Computed values

1. TaC in Fm-3m, interstitial Pd: optB86b-vdW on r2SCAN geometries (remark: not checked against measurements; it pushes an atom of C off its site) E_sol(Pd) vs. bulk Pd 8.38 eV